crystal	symmetry	functional	result
La2Pd2Ga	#12	r²SCAN	states at the Fermi level per eV per atom of its element (La 5d) 1.06; states at the Fermi level per eV per atom of its element (La 4f) 0.11; states at the Fermi level per eV per atom of its element (Pd 4d) 0.16; states at the Fermi level per eV per atom of its element (Ga 4s) 0.048; states at the Fermi level per eV per atom of its element (Ga 4p) 0.68
ScTi2Mn9	#166	r²SCAN	states at the Fermi level per eV per atom of its element (Sc 3d) 0.34; states at the Fermi level per eV per atom of its element (Ti 3d) 0.50; states at the Fermi level per eV per atom of its element (Mn 3d) 0.40
Ca6Pd5Cu	#71	r²SCAN	states at the Fermi level per eV per atom of its element (Ca 3d) 0.22; states at the Fermi level per eV per atom of its element (Pd 4d) 0.090; states at the Fermi level per eV per atom of its element (Cu 3d) 0.038
YbNiB4	#55	r²SCAN	states at the Fermi level per eV per atom of its element (Yb 5d) 0.15; states at the Fermi level per eV per atom of its element (Yb 4f) 0.91; states at the Fermi level per eV per atom of its element (Ni 3d) 0.43; states at the Fermi level per eV per atom of its element (B 2p) 0.12
MoPdP2	#194	r²SCAN	states at the Fermi level per eV per atom of its element (Mo 4d) 0.38; states at the Fermi level per eV per atom of its element (Pd 4d) 0.19; states at the Fermi level per eV per atom of its element (P 3p) 0.13
TaCrGe	#62	r²SCAN	states at the Fermi level per eV per atom of its element (Ta 5d) 0.26; states at the Fermi level per eV per atom of its element (Cr 3d) 0.26; states at the Fermi level per eV per atom of its element (Ge 4s) 0.005; states at the Fermi level per eV per atom of its element (Ge 4p) 0.035
Y4SnS2	Cmcm	r²SCAN+rVV10	states at the Fermi level per eV per atom of its element (Y 4d) 1.03; states at the Fermi level per eV per atom of its element (Sn 5s) 0.007; states at the Fermi level per eV per atom of its element (Sn 5p) 0.23; states at the Fermi level per eV per atom of its element (S 3p) 0.080
Zr4Co7Ga6	#229	r²SCAN	states at the Fermi level per eV per atom of its element (Zr 4d) 0.56; states at the Fermi level per eV per atom of its element (Co 3d) 0.63; states at the Fermi level per eV per atom of its element (Ga 4s) 0.018; states at the Fermi level per eV per atom of its element (Ga 4p) 0.31
LaSc5Rh4	#123	r²SCAN	states at the Fermi level per eV per atom of its element (La 5d) 1.22; states at the Fermi level per eV per atom of its element (La 4f) 0.16; states at the Fermi level per eV per atom of its element (Sc 3d) 0.37; states at the Fermi level per eV per atom of its element (Rh 4d) 0.28
ZrNbCo	#69	r²SCAN	states at the Fermi level per eV per atom of its element (Zr 4d) 0.85; states at the Fermi level per eV per atom of its element (Nb 4d) 0.87; states at the Fermi level per eV per atom of its element (Co 3d) 0.69
La4GaSe2S	#10	r²SCAN+rVV10	states at the Fermi level per eV per atom of its element (La 5d) 0.63; states at the Fermi level per eV per atom of its element (La 4f) 0.12; states at the Fermi level per eV per atom of its element (Ga 4s) 0.003; states at the Fermi level per eV per atom of its element (Ga 4p) 0.63; states at the Fermi level per eV per atom of its element (Se 4p) 0.075; states at the Fermi level per eV per atom of its element (S 3p) 0.039
Cu3AuZn2	#15	r²SCAN	states at the Fermi level per eV per atom of its element (Cu 3d) 0.11; states at the Fermi level per eV per atom of its element (Au 5d) 0.081; states at the Fermi level per eV per atom of its element (Zn 3d) 0.007